HSE06 on r2SCAN geometries predicts that an O atom (bonded to 1 In and 3 Zn at 1.96 to 2.12 Å) in amorphous oxide with a metal composition of In:Ga:Zn = 5:1:6 (quenched structure 5, no defects) (remark: such values missed their lab check; a learned potential made the glass) has an electric quadrupole coupling constant C_Q of the O-17 nucleus of 2.16 MHz.
HSE06 on r2SCAN geometries predicts that an O atom (bonded to 4 In; 3.85 Å from the defect) at interstitial H (charge +1; as a hydroxyl; nearest metals In at 2.6 Å, In at 2.6 Å, Zn at 2.7 Å, In at 2.8 Å and In at 3.3 Å) in amorphous oxide with a metal composition of In:Ga:Zn = 10:1:1 (remark: such values missed their lab check; a learned potential made the glass) has an electric quadrupole coupling constant C_Q of the O-17 nucleus of -2.56 MHz.
r2SCAN gives an O atom (bonded to 2 Ga and 1 Zn; 3.51 Å from the defect) at interstitial H (charge +1; as a hydroxyl; nearest metals Zn at 2.5 Å, Ga at 2.5 Å, Ga at 2.5 Å, Ga at 2.6 Å and Zn at 2.8 Å) in a-Ga-Zn-O (cation ratio Ga:Zn = 1:1) (remark: such values missed their lab check; a learned potential made the glass; includes a lasting rearrangement of the glass) an electric quadrupole coupling constant C_Q of the O-17 nucleus of 5.30 MHz and a η (EFG) of 0.42.
HSE06 on r2SCAN geometries predicts that an O atom (of a hydroxyl; neighbours Ga at 2.05 Å (which has 6 O), In at 2.15 Å (6 O); H at 0.973 Å; 0.97 Å from the defect) at interstitial H (charge +1; as a hydroxyl; nearest metals Ga at 2.2 Å, In at 2.6 Å, In at 3.0 Å, Ga at 3.1 Å and In at 3.2 Å) in a-In-Ga-O (cation ratio In:Ga = 3:1) (remark: such values missed their lab check; a learned potential made the glass; the sign means little, as η is near 1) has an electric quadrupole coupling constant C_Q of the O-17 nucleus of 6.09 MHz and a η (EFG) of 0.88.
r2SCAN gives an O atom (bonded to 2 Ga and 1 Zn at 1.85 to 1.98 Å) in amorphous In-Ga-Zn oxide (In:Ga:Zn = 4:1:1) (defect-free, quenched sample 5) (remark: such values missed their lab check; a learned potential made the glass) an electric quadrupole coupling constant C_Q of the O-17 nucleus of 5.77 MHz and a η (EFG) of 0.05.
LAK on r2SCAN geometries predicts that an O atom (bonded to 3 In; 3.39 Å from the defect) at an O vacancy holding two H (charge 0; as two H on metals; the missing O was bonded to 4 In; nearest metals In at 1.9 Å, In at 2.1 Å, In at 2.4 Å, In at 2.6 Å and In at 3.4 Å) in amorphous In-Zn oxide (In:Zn = 2:1) (remark: such values missed their lab check; a learned potential made the glass) has an electric quadrupole coupling constant C_Q of the O-17 nucleus of 5.18 MHz.
r2SCAN predicts that an O atom (bonded to 1 In and 2 Zn; 3.12 Å from the defect) at an O vacancy holding one H (charge -1; as H on metal; the missing O was bonded to 1 In and 2 Zn; nearest metals Zn at 1.8 Å, In at 2.4 Å, Zn at 2.4 Å, In at 3.4 Å and Zn at 3.7 Å) in amorphous In-Zn oxide (In:Zn = 1:1) (remark: such values missed their lab check; a learned potential made the glass; it may ionize in a larger cell; metals trap two of the electrons, and in HSE06 such forms are almost never as stable as charge +1) has an electric quadrupole coupling constant C_Q of the O-17 nucleus of -3.34 MHz and a η (EFG) of 0.80.
r2SCAN predicts that an O atom (bonded to 2 In and 1 Zn at 1.92 to 2.07 Å) in a-In-Zn-O (cation ratio In:Zn = 5:1) (quenched structure 4, no defects) (remark: such values missed their lab check; a learned potential made the glass) has an electric quadrupole coupling constant C_Q of the O-17 nucleus of 4.91 MHz and a η (EFG) of 0.58.
r2SCAN predicts that an O atom (bonded to 1 In and 2 Ga; 2.79 Å from the defect) at an O vacancy holding one H (charge +1; as H on metal; the missing O was bonded to 1 In and 2 Ga; nearest metals Ga at 1.6 Å, Ga at 2.0 Å, In at 2.5 Å, Ga at 3.3 Å and Ga at 3.6 Å) in a-In-Ga-O (cation ratio In:Ga = 1:5) (remark: such values missed their lab check; a learned potential made the glass) has an electric quadrupole coupling constant C_Q of the O-17 nucleus of 4.22 MHz and a η (EFG) of 0.57.
r2SCAN gives an O atom (bonded to 2 In, 1 Ga and 1 Zn; to 1 In, 1 Ga and 1 Zn without the defect; 2.54 Å from the defect) at interstitial H (charge -1; as H on metal; nearest metals Zn at 1.7 Å, Zn at 1.8 Å, In at 3.0 Å, Ga at 3.0 Å and In at 3.2 Å) in amorphous oxide with a metal composition of In:Ga:Zn = 2:1:2 (remark: such values missed their lab check; a learned potential made the glass; usually not the lowest form at this charge) an electric quadrupole coupling constant C_Q of the O-17 nucleus of -3.34 MHz and a η (EFG) of 0.71.
HSE06 on r2SCAN geometries gives an O atom (bonded to 1 Ga and 3 Zn; 3.63 Å from the defect) at interstitial H (charge -1; as a hydroxyl; nearest metals Zn at 2.5 Å, Zn at 2.6 Å, Ga at 2.7 Å, Zn at 2.7 Å and Ga at 2.7 Å) in a-Ga-Zn-O (cation ratio Ga:Zn = 1:2) (remark: such values missed their lab check; a learned potential made the glass; metals trap two of the electrons, and in HSE06 such forms are almost never as stable as charge +1; includes a lasting rearrangement of the glass) an electric quadrupole coupling constant C_Q of the O-17 nucleus of 3.43 MHz.
HSE06 on r2SCAN geometries gives an O atom (bonded to 2 In and 1 Ga at 1.82 to 2.19 Å) in a-In-Ga-O (cation ratio In:Ga = 1:2) (quenched structure 6, no defects) (remark: such values missed their lab check; a learned potential made the glass) an electric quadrupole coupling constant C_Q of the O-17 nucleus of 5.71 MHz.
r2SCAN gives an O atom (bonded to 2 Ga and 1 Zn; 2.37 Å from the defect) at interstitial H (charge -1; as a hydroxyl; nearest metals Ga at 2.4 Å, Ga at 2.5 Å, Ga at 2.6 Å, Ga at 2.8 Å and Zn at 3.0 Å) in a-Ga-Zn-O (cation ratio Ga:Zn = 2:1) (remark: such values missed their lab check; a learned potential made the glass; metals trap two of the electrons; includes a lasting rearrangement of the glass) an electric quadrupole coupling constant C_Q of the O-17 nucleus of 6.33 MHz and a η (EFG) of 0.17.
r2SCAN gives an O atom (bonded to 1 In, 1 Ga and 1 Zn at 1.84 to 2.06 Å) in amorphous oxide with a metal composition of In:Ga:Zn = 2:3:1 (quenched structure 8, no defects) (remark: such values missed their lab check; a learned potential made the glass) an electric quadrupole coupling constant C_Q of the O-17 nucleus of 5.63 MHz and a η (EFG) of 0.50.
HSE06 on r2SCAN geometries predicts that an O atom (bonded to 3 Ga; 3.25 Å from the defect) at interstitial H (charge +1; as a hydroxyl; nearest metals Ga at 2.5 Å, Ga at 2.6 Å, Ga at 2.6 Å, Ga at 3.1 Å and Ga at 3.2 Å) in amorphous oxide with a metal composition of In:Ga:Zn = 1:4:1 (remark: such values missed their lab check; a learned potential made the glass) has an electric quadrupole coupling constant C_Q of the O-17 nucleus of 6.46 MHz.
HSE06 on r2SCAN geometries gives an O atom (bonded to 1 In, 1 Ga and 1 Zn; 3.37 Å from the defect) at an O vacancy (charge 0; the missing O was bonded to 1 In, 1 Ga and 1 Zn; nearest metals Zn at 2.1 Å, In at 2.3 Å, Ga at 2.5 Å, Ga at 2.6 Å and Zn at 3.2 Å) in amorphous oxide with a metal composition of In:Ga:Zn = 3:2:1 (remark: such values missed their lab check; a learned potential made the glass) an electric quadrupole coupling constant C_Q of the O-17 nucleus of 5.08 MHz.
r2SCAN predicts that an O atom (bonded to 1 Ga and 3 Zn; 3.26 Å from the defect) at an O vacancy with one H 3.6 Å away (charge -1; as H on metal; the missing O was bonded to 2 In and 1 Zn; the metals nearest to the vacant site are Zn at 1.4 Å, Ga at 1.5 Å, In at 2.4 Å, Zn at 2.9 Å and Zn at 3.5 Å) in a-InGaZnO4 obtained at a quenching rate of 3 K ps⁻¹ (remark: such values missed their lab check; a learned potential made the glass; metals trap two of the electrons, and in HSE06 such forms are almost never as stable as charge +1; the sign means little, as η is near 1) has an electric quadrupole coupling constant C_Q of the O-17 nucleus of -2.50 MHz and a η (EFG) of 0.90.
r2SCAN predicts that an O atom (bonded to 2 In and 2 Zn; 3.07 Å from the defect) at interstitial H (charge -1; as a hydroxyl; nearest metals In at 2.3 Å, Zn at 2.3 Å, Zn at 2.6 Å, In at 2.7 Å and In at 2.8 Å) in amorphous oxide with a metal composition of In:Ga:Zn = 3:1:1 (remark: such values missed their lab check; a learned potential made the glass; it may ionize in a larger cell; metals trap two of the electrons, and in HSE06 such forms are almost never as stable as charge +1) has an electric quadrupole coupling constant C_Q of the O-17 nucleus of 4.23 MHz and a η (EFG) of 0.36.
r2SCAN predicts that an O atom (bonded to 2 In and 2 Zn; 3.95 Å from the defect) at interstitial H (charge -1; as H on metal; nearest metals Zn at 1.6 Å, In at 1.9 Å, Zn at 2.4 Å, Zn at 2.5 Å and Ga at 2.9 Å) in amorphous oxide with a metal composition of In:Ga:Zn = 2:1:3 (remark: such values missed their lab check; a learned potential made the glass; usually not the lowest form at this charge) has an electric quadrupole coupling constant C_Q of the O-17 nucleus of -0.60 MHz and a η (EFG) of 0.83.
LAK on r2SCAN geometries predicts that an O atom (bonded to 3 Ga; to 2 Ga without the defect; 3.09 Å from the defect) at interstitial H (charge -1; as a hydroxyl; nearest metals Ga at 2.4 Å, Ga at 2.5 Å, Ga at 2.8 Å, Ga at 3.0 Å and Ga at 3.0 Å) in amorphous Ga2O3 (remark: such values missed their lab check; a learned potential made the glass; metals trap two of the electrons; includes a lasting rearrangement of the glass) has an electric quadrupole coupling constant C_Q of the O-17 nucleus of 6.03 MHz.
HSE06 on r2SCAN geometries predicts that an O atom (bonded to 2 Ga and 1 Zn; 1.76 Å from the defect) at interstitial H (charge +1; as a hydroxyl; nearest metals Ga at 2.4 Å, Ga at 2.8 Å, Ga at 2.8 Å, Zn at 2.8 Å and Ga at 2.9 Å) in amorphous oxide with a metal composition of In:Ga:Zn = 1:2:1 (remark: such values missed their lab check; a learned potential made the glass; includes a lasting rearrangement of the glass; the sign means little, as η is near 1) has an electric quadrupole coupling constant C_Q of the O-17 nucleus of -3.81 MHz.
HSE06 on r2SCAN geometries gives an O atom (bonded to 4 Zn; 3.72 Å from the defect) at interstitial H (charge +1; as a hydroxyl; nearest metals Zn at 2.4 Å, Ga at 2.5 Å, Zn at 2.6 Å, Zn at 2.6 Å and Zn at 2.8 Å) in a-Ga-Zn-O (cation ratio Ga:Zn = 1:5) (remark: such values missed their lab check; a learned potential made the glass; includes a lasting rearrangement of the glass; the sign means little, as η is near 1) an electric quadrupole coupling constant C_Q of the O-17 nucleus of 3.31 MHz.
r2SCAN gives an O atom (bonded to 2 In and 2 Zn; 3.07 Å from the defect) at an O vacancy (charge 0; the missing O was bonded to 2 In and 2 Zn; nearest metals Zn at 1.5 Å, In at 1.9 Å, In at 2.0 Å, Zn at 2.9 Å and Zn at 3.5 Å) in amorphous oxide with a metal composition of In:Ga:Zn = 5:1:3 (remark: such values missed their lab check; a learned potential made the glass; the structure isn't a minimum in HSE06) an electric quadrupole coupling constant C_Q of the O-17 nucleus of 4.39 MHz and a η (EFG) of 0.26.
LAK on r2SCAN geometries predicts that an O atom (bonded to 2 In and 1 Ga; to 3 In and 1 Ga without the defect; 2.71 Å from the defect) at an O vacancy holding one H (charge +1; as H on metal; the missing O was bonded to 2 In and 1 Ga; nearest metals In at 1.9 Å, Ga at 2.0 Å, In at 2.5 Å, In at 3.4 Å and In at 3.4 Å) in a-In-Ga-O (cation ratio In:Ga = 2:1) (remark: such values missed their lab check; a learned potential made the glass) has an electric quadrupole coupling constant C_Q of the O-17 nucleus of 4.91 MHz.
LAK on r2SCAN geometries predicts that an O atom (bonded to 3 Ga; 2.72 Å from the defect) at interstitial H (charge +1; as a hydroxyl; nearest metals Ga at 2.4 Å, Ga at 2.5 Å, Ga at 2.9 Å, Ga at 3.1 Å and Zn at 3.3 Å) in a-Ga-Zn-O (cation ratio Ga:Zn = 5:1) (remark: such values missed their lab check; a learned potential made the glass) has an electric quadrupole coupling constant C_Q of the O-17 nucleus of 5.42 MHz.
r2SCAN gives an O atom (bonded to 2 In and 2 Zn at 1.92 to 2.20 Å) in amorphous oxide with a metal composition of In:Ga:Zn = 1:1:4 (quenched structure 6, no defects) (remark: such values missed their lab check; a learned potential made the glass) an electric quadrupole coupling constant C_Q of the O-17 nucleus of 1.22 MHz and a η (EFG) of 0.12.
HSE06 on r2SCAN geometries predicts that an O atom (bonded to 1 In and 2 Ga; 3.41 Å from the defect) at an O vacancy (charge 0; the missing O was bonded to 3 Ga; nearest metals Ga at 1.4 Å, Ga at 1.9 Å, Ga at 2.3 Å, In at 3.4 Å and Ga at 3.7 Å) in a-In-Ga-O (cation ratio In:Ga = 1:1) (remark: such values missed their lab check; a learned potential made the glass) has an electric quadrupole coupling constant C_Q of the O-17 nucleus of 6.16 MHz.
r2SCAN predicts that an O atom (bonded to 1 In and 3 Ga at 1.88 to 2.39 Å) in amorphous oxide with a metal composition of In:Ga:Zn = 1:3:2 (quenched structure 8, no defects) (remark: such values missed their lab check; a learned potential made the glass) has an electric quadrupole coupling constant C_Q of the O-17 nucleus of 3.13 MHz and a η (EFG) of 0.78.
HSE06 on r2SCAN geometries predicts that an O atom (bonded to 3 In and 1 Ga; 2.92 Å from the defect) at two interstitial H from a split H2 (charge 0; as one H on metal and a hydroxyl; the metals nearest to either H are In at 1.7 Å, Zn at 2.5 Å, Ga at 2.6 Å, In at 2.6 Å and Ga at 3.0 Å) in amorphous oxide with a metal composition of In:Ga:Zn = 2:1:1 (remark: such values missed their lab check; a learned potential made the glass; the structure isn't a minimum in HSE06) has an electric quadrupole coupling constant C_Q of the O-17 nucleus of 1.41 MHz.
r2SCAN predicts that an O atom (bonded to 1 In and 3 Zn at 2.02 to 2.36 Å) in a-In-Zn-O (cation ratio In:Zn = 1:3) (quenched structure 7, no defects) (remark: such values missed their lab check; a learned potential made the glass; the sign means little, as η is near 1) has an electric quadrupole coupling constant C_Q of the O-17 nucleus of 1.46 MHz and a η (EFG) of 0.97.
r2SCAN predicts that an O atom (bonded to 4 In at 2.07 to 2.28 Å) (the lower in coupling of 2 such) in amorphous In2O3 (defect-free, quenched sample 6) (remark: such values missed their lab check; a learned potential made the glass) has an electric quadrupole coupling constant C_Q of the O-17 nucleus of -2.22 MHz and a η (EFG) of 0.64.
LAK on r2SCAN geometries gives an O atom (bonded to 1 Ga and 2 Zn; 2.85 Å from the defect) at interstitial H (charge +1; as a hydroxyl; nearest metals Zn at 2.5 Å, Zn at 2.5 Å, Zn at 2.6 Å, Ga at 3.1 Å and In at 3.6 Å) in amorphous oxide with a metal composition of In:Ga:Zn = 1:3:6 (remark: such values missed their lab check; a learned potential made the glass; includes a lasting rearrangement of the glass) an electric quadrupole coupling constant C_Q of the O-17 nucleus of 4.78 MHz.